Calculated properties

K2AgSbS4 (space group Fddd) by PET-MAD-S 1.6 (machine-learned potential) (remark: without LO-TO splitting) -> highest Γ-point phonon frequency 385 cm⁻¹
HfNbIr2O8 (space group C2/m) by DFT (PBEsol) (remark: without LO-TO splitting) -> highest Γ-point phonon frequency 757 cm⁻¹